Calculated properties

Hf2CaSrO6 [Pmc21] / GGA-PBEsol / static dielectric constant κ 31.2
AgCo2Hf [P4/mmm] / DFT-LDA / density of states within about 0.2 eV of the Fermi energy 0.949 states/eV per atom / average band velocity magnitude at E_F 1.923 10⁵ m/s / spin polarization around the Fermi energy -75.17 % / maximum spin magnetic moment on a single atom 0.463 Bohr magnetons